Calculated properties

- monoclinic rhenium tungsten sulfide ReWS4 in Pm, No. 6, +3% uniaxial deformation along [100]: PBE+D3(BJ) distance from rhenium to the furthest atom in its first coordination sphere 2.410 Å, average Poisson strain -0.747 %